Simulation summary

adsorbate-free Cu(111), surface Cu atom (bonded to 9 Cu, and to Br of the adsorbate; level with the adsorbate-free surface's top heavy atom; one of 4 alike) beside intact adsorbed AlBr3, coverage 1.14 × 10¹⁴ cm⁻² by r2SCAN ΔSCF on r2SCAN+rVV10 geometries (remark: its lab check passed, but had no case like this) → Cu 2p3/2 core-level binding energy relative to EF (calibrated against one experimental peak) 932.57 eV, Cu 2p3/2 binding energy shift relative to the substrate peak -0.23 eV, Cu 2p3/2 BE shift from the substrate line (initial-state part only) -0.38 eV, final-state contribution to the Cu 2p3/2 core-level shift relative to the substrate peak 0.15 eV